Calculated properties

tetragonal Sc3CuAl2 intermetallic [P4/mmm] by SevenNet-0 (machine-learned potential) -> bulk modulus 60 GPa
In4Ga4N7As [Pm] by GFN1-xTB (tight binding) -> bulk modulus 81 GPa
tetragonal Y2SiS [I4_1/amd] by DFT-PBEsol -> bulk modulus 82 GPa
tetragonal Ca4Mg5Sc intermetallic [P4/mmm] by MACE-MPA-0 (machine-learned potential) -> bulk modulus 28 GPa
Cu4Ga3FeS8 [C2] by MACE-MPA-0 (machine-learned potential) -> bulk modulus 73 GPa
tetragonal AgAl6 intermetallic [I4/mmm] by EAM (force field) -> bulk modulus 85 GPa
monoclinic Ge3As2P [C2/m] by PET-OMat-S+D3(BJ) (machine-learned potential) (remark: doubtful: it relaxed to a cell whose proportions differ from the given one's by over 8%) -> bulk modulus 42 GPa
rhombohedral V3Mn2Al2 intermetallic [R-3m] by PET-OMat-S (machine-learned potential) -> bulk modulus 159 GPa